MnGa2Se2S2 (space group C2) by r2SCAN -> largest spin moment within a sphere 4.21 μB
Rb2MnO3 (space group Cmcm, No. 63) by r2SCAN+U -> energy of formation -1.8 eV per atom
InSn2S3 (space group Immm, No. 71) by r2SCAN -> width of hyperbolic range 0.03 eV, mean interband ε2 from 800 to 2500 nm 14
Ca10VO4(PO4)5F2 (space group Pm) by r2SCAN -> mean Bader charge (Ca) 1.66 e, mean Bader charge (V) 2.22 e, mean Bader charge (P) 3.87 e, mean Bader charge (O) -1.52 e, mean Bader charge (F) -0.85 e
K2CeBiSe4 (space group P2/m, No. 10) by HSE06 -> calculated least direct gap 2.52 eV
ScNi6Si6 (space group P6/mmm, No. 191) by r2SCAN -> reflectance (450 nm) 44 %, reflectance (550 nm) 48 %, reflectance (633 nm) 52 %, reflectance (650 nm) 51 %
LiAuThTe3 (space group Cmcm, No. 63) by r2SCAN+rVV10 -> mean electron mass 0.89 electron masses
MnPdPtO6 (space group P-31c, No. 163) by r2SCAN -> bulk over shear modulus 1.90, longitudinal sound speed 6.77 km/s, transverse sound speed 3.77 km/s, mean sound speed 4.19 km/s, Debye temperature 580 K, minimum lattice thermal conductivity 1.7 W/(m K)
U2ZrS5 (space group Pnma) by r2SCAN -> states at the Fermi level per eV per atom of its element (U 6d) 0.048, states at the Fermi level per eV per atom of its element (U 5f) 0.25, states at the Fermi level per eV per atom of its element (Zr 4d) 0.029, states at the Fermi level per eV per atom of its element (S 3p) 0.009
ZnAl4S7 (space group Pmn21) by r2SCAN+rVV10 -> energy above hull 102 meV/atom, cohesive energy 4.32 eV/atom, density 2.29 g/cm³
Zr4BS3 (space group Cmmm, No. 65) by r2SCAN -> interband ε2 (0.5 eV) 33, interband ε2 (0.75 eV) 23, interband ε2 (1 eV) 19, interband ε2 (1.25 eV) 25, interband ε2 (1.5 eV) 19, interband ε2 (2 eV) 14
KTbMgBr6 (space group P-31c, No. 163) by r2SCAN+rVV10 -> distance to the next valence band 0.00 eV
ScRu2Sn (space group P4/mmm) by r2SCAN -> mean interband ε2 from 800 to 2500 nm 10
CsPO3 (space group Pnma) by r2SCAN shifted to the HSE06 gap -> refractive index at 589 nm (along a) 1.54, refractive index at 589 nm (along b) 1.57, refractive index at 589 nm (along c) 1.55
C6H4Br2O2S (space group Cc, No. 9) by r2SCAN+rVV10 -> nearest neighbours (C–H) 1.09 Å, nearest neighbours (C–O) 1.35 Å, nearest neighbours (C–C) 1.37 Å, nearest neighbours (C–S) 1.72 Å, nearest neighbours (C–Br) 1.87 Å
Sc5PdAg4 (space group P4/mmm) by r2SCAN -> shear modulus 34.9 GPa, Young's modulus 93.1 GPa, Poisson ratio 0.34, density 6.50 g/cm³, hydrostatic bulk modulus 94.5 GPa, universal anisotropy index 0.38